r²SCAN + T-matrix and Boltzmann transport predicts that bismuth on the carbon site in 4H-carborundum (4H polytype, hexagonal (h) C site, charge +1, no free-carrier scattering, averaged over directions) (remark: this method missed its lab check on dopants that give free carriers; the defect's scattering is probably a little low) has a critical defect concentration for a 10% drop in κ_L at room temperature of 1.4e+18 per cm³ and a critical defect concentration for a 50% drop in κ_L at room temperature of 2.8e+19 per cm³.